Within DFT (r2SCAN), Pb3Hg3SeS5 in Cm is found to have a volume of 28.0 Å³/atom.
a (010)-oriented DyWB4 surface in #55 (5.8-Å-thick slab) was studied in DFT-PBEsol, where its surface energy equals 2.84 J/m2.
Within DFT (r2SCAN), a (11-20) thin film of IrCo2Ni (roughly 8 Å in thickness, outermost Co sites occupied by Pt) (remark: doubtful: the cells may differ in a second way, such as a distortion that only some of them made, so their differences needn't come from the stated change) is found to have a work function of 4.70 eV.
a (11-20)-oriented InB3N4 surface in #156 (5.5-Å-thick slab) was studied in DFT (r2SCAN) (remark: doubtful: the cells may differ in a second way, such as a distortion that only some of them made, so their differences needn't come from the stated change), where its calculated smallest direct gap equals 1.095 eV.
Within SG4, Y2AuZn7 in #115 is found to have a density of states within about 0.4 eV of the Fermi level of 0.529 states/eV per atom.
Ba3SrZn3F14 in #157 was studied in DFT (r2SCAN), where its density equals 5.120 g/cm³, its mean distance to the nearest neighbour equals 2.163 Å, its lattice constant a equals 7.015 Å, its lattice constant c equals 7.318 Å, its mean distance from Sr to its 9 nearest neighbours equals 2.550 Å and its mean distance from Ba to its 9 nearest neighbours equals 2.726 Å.
Within DFT (r2SCAN), Pd3Al in #140 is found to have an energy of formation of -0.65 eV/atom.
A neutral Ni vacancy in YPt3Ni2 in P6/mmm (36-atom cell) was studied in hybrid DFT (HSE06), where its density of states within about 0.4 eV of the Fermi level equals 0.608 states/eV per atom.